GGA-PBEsol run on ZnNi2Ga (P4/mmm, no. 123) finished: bulk modulus B = 175 GPa
r²SCAN+D3(BJ)-ATM run on MgAs2O6 (P-31m, no. 162) finished: ΔHf = -1.81 eV atom⁻¹
PET-OMAD-S (machine-learned potential) run on Zr6Al2GaC3 (C2/m, no. 12) finished: Hill shear modulus = 74.21 GPa, aggregate Young's modulus Y (VRH) = 182.9 GPa, highest Gamma-point phonon wavenumber of the calculated cell = 598.3 cm-1, alloy formation enthalpy from the R-3m parent compounds Zr2GaC and Zr2AlC = 4.610 meV atom⁻¹, Voigt-Reuss-Hill Poisson ratio ν_VRH = 0.232, vL (polycrystal) = 6.035 km/s
rVV10 run on ZrSnS2Te2 (P3m1, no. 156), +1.5% uniaxial strain along [11-20] finished: density of states N(E) averaged over approximately EF ± 0.2 eV = 0.276 states/eV per atom, E(ε) − E(0) = 1.252 meV atom⁻¹, uniaxial stress (tension positive) = 0.823 GPa